{"compound": "wurtzite AlN co-doped with Ca (25% of cation sites) and Ge (25% of cation sites)", "system": "fully relaxed, single Al₂₄Ca₁₂Ge₁₂N₄₈ SQS, single domain", "method": "r²SCAN", "remark": "the same calculation in r2SCAN+rVV10 missed its lab check", "piezoelectric constant d33 [pm/V]": 8.0, "piezoelectric constant d31 [pm/V]": -3.5, "piezoelectric constant d15 [pm/V]": -3.4, "piezoelectric constant d33,f of a clamped film (along c) [pm/V]": 5.16}
{"compound": "wurtzite AlN co-doped with Ca (4.17% of cation sites) and V (2.08% of cation sites)", "system": "fully relaxed, single Al₄₅Ca₂VN₄₈ SQS, single domain", "method": "LDA", "remark": "the same calculation in r2SCAN+rVV10 missed its lab check", "piezoelectric constant d33 [pm/V]": 7.2, "piezoelectric constant d31 [pm/V]": -3.0, "piezoelectric constant d15 [pm/V]": -3.4, "piezoelectric constant d33,f of a clamped film (along c) [pm/V]": 5.13}
{"compound": "wurtzite AlN co-doped with Zn (12.5% of cation sites) and Hf (12.5% of cation sites)", "system": "fully relaxed, single Al₃₆Zn₆Hf₆N₄₈ SQS, single domain", "method": "HSE06", "remark": "the same calculation in r2SCAN+rVV10 missed its lab check", "piezoelectric constant d33 [pm/V]": 12.3, "piezoelectric constant d31 [pm/V]": -4.6, "piezoelectric constant d15 [pm/V]": -2.7, "piezoelectric constant d33,f of a clamped film (along c) [pm/V]": 8.10}
{"compound": "Hf₀.₅Zr₀.₅O₂:In (Pca2₁, 18.8% cation-site substitution, 4.69% of O sites vacant for charge balance)", "system": "stress-free, one Hf₁₃Zr₁₃In₆O₆₁ SQS, monodomain, 1 = long axis, 3 = polarization direction with fluorite as the nonpolar reference", "method": "HSE06", "remark": "not checked against measurements; the polar phase is strongly distorted; a more distorted form of the stress-free polar phase is lower", "piezoelectric constant d33 [pm/V]": -0.3, "piezoelectric constant d31 [pm/V]": -1.5, "piezoelectric constant d32 [pm/V]": -1.9, "piezoelectric constant d15 [pm/V]": -1.5, "piezoelectric constant d24 [pm/V]": 5.4, "piezoelectric constant d33,f of a clamped film (along c) [pm/V]": -1.43}
{"compound": "charge-compensated La/Gd co-doped polar orthorhombic Hf₀.₅Zr₀.₅O₂ (Pca2_1) with La on 3.12% and Gd on 3.12% of cation sites and vacancies on 1.56% of O sites", "system": "stress-free, one Hf₁₅Zr₁₅LaGdO₆₃ SQS, monodomain, 1 = long axis, 3 = polarization direction with fluorite as the nonpolar reference", "method": "HSE06", "remark": "not checked against measurements", "piezoelectric constant d33 [pm/V]": -1.9, "piezoelectric constant d31 [pm/V]": -3.5, "piezoelectric constant d32 [pm/V]": -2.5, "piezoelectric constant d15 [pm/V]": -3.7, "piezoelectric constant d24 [pm/V]": 6.3, "piezoelectric constant d33,f of a clamped film (along c) [pm/V]": -3.67}
{"compound": "Al₀.₇₅Sc₀.₂₅N:P (wurtzite, 8.33% of anion sites substituted)", "system": "fully relaxed, single Al₃₆Sc₁₂P₄N₄₄ SQS, single domain", "method": "PBEsol", "remark": "the same calculation in r2SCAN+rVV10 missed its lab check", "piezoelectric constant d33 [pm/V]": 16.0, "piezoelectric constant d31 [pm/V]": -5.5, "piezoelectric constant d15 [pm/V]": -2.5, "piezoelectric constant d33,f of a clamped film (along c) [pm/V]": 10.57}
{"compound": "Hf₀.₅Zr₀.₅O₂:Mg (Pca2₁, 6.25% cation-site substitution, 3.12% of O sites vacant for charge balance)", "system": "stress-free, one Hf₁₅Zr₁₅Mg₂O₆₂ SQS, monodomain, 1 = long axis, 3 = polarization direction with fluorite as the nonpolar reference", "method": "r²SCAN+rVV10", "remark": "not checked against measurements", "piezoelectric constant d33 [pm/V]": -1.0, "piezoelectric constant d31 [pm/V]": -0.5, "piezoelectric constant d32 [pm/V]": -2.4, "piezoelectric constant d15 [pm/V]": 0.2, "piezoelectric constant d24 [pm/V]": 9.6, "piezoelectric constant d33,f of a clamped film (along c) [pm/V]": -1.98}
{"compound": "wurtzite GaN with substitutional Be (2.08% of cations) and substitutional O (2.08% of anions)", "system": "fully relaxed, single Ga₄₇BeN₄₇O SQS, single domain", "method": "r²SCAN+rVV10", "remark": "this method missed its lab check", "piezoelectric constant d33 [pm/V]": 2.7, "piezoelectric constant d31 [pm/V]": -1.3, "piezoelectric constant d15 [pm/V]": -2.8, "piezoelectric constant d33,f of a clamped film (along c) [pm/V]": 2.04}